In5AlP4As2 (space group P3m1), +0.8% biaxial strain in the (0001) plane by GFN1-xTB (tight binding) → lowest optical phonon at the zone centre (negative if imaginary) 23.62 cm⁻¹
CaAlGeH (space group P3m1) by SevenNet-l3i5 (machine-learned potential) → lowest optical phonon at the zone centre (negative if imaginary) 127.4 cm⁻¹
ordered Mg0.5Hg0.5Te (space group No. 115), (001) in-plane biaxial strain of -0.5% by HSE06 hybrid DFT → lowest optical phonon at the zone centre (negative if imaginary) 34.27 cm⁻¹
yttrium gold arsenide YAu2As2 (space group No. 164) by DFT (PBEsol) → lowest optical phonon at the zone centre (negative if imaginary) 51.90 cm⁻¹